Computed values

Crystal  Symmetry  System  Functional  Remark  Result
cubic LaFeF6  Fm-3m  -  PBEsol+DMFT  -  largest persistent d-electron local moment in the paramagnet 4.809 Bohr magnetons; maximum short-time (τ = 0) d-shell moment 4.827 Bohr magnetons
tetragonal MgY2Te4  I41/amd  -  DFT (PBEsol)  -  a-axis length 8.780 Å; unit-cell parameter c 12.39 Å
monoclinic Ge3Bi10Se2Te21  Cm  intermediate pair configuration  r2SCAN+rVV10  -  d_min(Se–Se) 5.999 Å
(10-10)-oriented trigonal Ta4Nb5 surface  P-3m1  8.0 Å thick layer  r2SCAN+SOC  -  WF 3.9 eV
(010)-oriented orthorhombic Cr2O3 surface  Immm  7.7 Å thick layer  TPSS  not the ground state  VBM depth below vacuum 4.2 eV
Zr3GeN2  P63/mmc  Hf substituting for Zr (3-fold site), 1 in 18  HSE06 hybrid DFT  doubtful: it includes the strain energy of another functional's geometry  substitution energy 0.2 eV
tetragonal BaPt2Zn2  I4/mmm  -  BEEF-vdW  doubtful: it includes the strain energy of another functional's geometry  formation energy -0.7 eV atom⁻¹
tetragonal TiMoAl6  P4/mmm  neutral V_{Ti}, 32-atom supercell, referenced to the pure elements  DFT-LDA  doubtful: it includes the strain energy of another functional's geometry  ΔE_f 3.0 eV
orthorhombic YSeF  Pnma  neutral V_{Se}, 24-atom host supercell  HSEsol  -  theoretical maximum gap around the Fermi energy 1.913 eV; theoretical energy of the lowest unoccupied state relative to the highest occupied state 0.712 eV
trigonal In2GaAlAs4  P3m1  Ge_{In} (site 1 of 2), 1 of 8 replaced  DFT (PBEsol)  -  substitution energy 0.8 eV
(010)-oriented orthorhombic SrZnGa2 surface  Cmcm  10.6 Å thick layer  PET-OMAD-S (machine-learned potential)  -  surface energy σ 0.6 J/m2
monoclinic Be2Zn2TeS3  Cm  -  PET-OMat-S (machine-learned potential)  -  polycrystalline transverse sound velocity 2.979 km/s; elastic Debye temperature θ_D 367.5 K
Ga3BNAs3  Cm  -  r2SCAN+rVV10  -  density of electronic states g(E) within roughly 0.2 eV on either side of the Fermi level 0.057 states/eV per atom
Pt2Cu  -  film, in (0001) orientation,, thickness of about 13 Å, with substitution of the outermost Pt by Ni  MS0  doubtful  density of electronic states g(E) within roughly 0.2 eV on either side of the Fermi level 0.660 states/eV per atom
trigonal Ru2Co7Cu7  P3m1  -  MACE-MPA-0 (machine-learned potential)  -  Voigt–Reuss–Hill shear modulus 72.07 GPa; Hill-averaged Young's modulus 188.8 GPa; C11 289.7 GPa; C12 144.9 GPa; C13 83.25 GPa; C33 290.5 GPa
SrCuZn2Ga  Imm2  (100) surface, 8.5 Å film  vdW-DF3-opt1  -  WF 3.6 eV
(10-10)-oriented trigonal PdAuIn2 surface  P-3m1  10.9 Å thick layer  BLYP  -  density of electronic states g(E) within roughly 0.2 eV on either side of the Fermi level 0.496 states/eV per atom
tetragonal ScSi2NbO8  I-4  Bi_{Si} (site 2 of 2), 1 of 4 replaced  DD-RSH-CAM  doubtful: the run may have ended in a false, metastable or unconverged electronic or spin state  theoretical energy of the lowest unoccupied state relative to the highest occupied state 0.000 eV; total spin moment m_s of the cell 0.500 Bohr magnetons; largest single-site spin moment (m_max) 0.110 Bohr magnetons
tetragonal Tl2CuNiF6  P4/mmm  neutral V_{Tl}, 30-atom host supercell  r2SCAN meta-GGA  not the ground state  average outward displacement of the defect's nearest neighbors 0.021 Å; largest displacement of a host atom 0.096 Å
trigonal CsFeGaF6  P312  -  HSE06 hybrid DFT  -  a-axis length 5.429 Å; unit-cell parameter c 6.471 Å; calculated density 3.745 g/cm³; ⟨d_NN⟩ 2.048 Å; separation of the closest pair of atoms 1.904 Å
monoclinic W2SeTe3  Cm  free-standing 2D crystal, number of layers: 2  MVS  doubtful  EA 3.6 eV
cubic MnZnGa4O8  F-43m  -  BLYP  -  largest single-site spin moment (m_max) 4.460 Bohr magnetons
monoclinic CuAlSTe  Cc  Sb_{Te}, 1 of 8 replaced  r2SCAN meta-GGA  -  total spin moment m_s of the cell 1 Bohr magnetons; largest single-site spin moment (m_max) 0.184 Bohr magnetons
(100)-oriented orthorhombic perovskite LaYO3 surface  -  12.1 Å thick layer  vdW-DF-cx  -  EA 1.7 eV